Calculated properties

formula, symmetry, method, remark, E_form [eV per atom]
InAuHf, F-43m, rSCAN, doubtful: it includes the strain energy of another functional's geometry, -0.5
CoRuTa, P6_3/mmc, HSE06, -, -0.2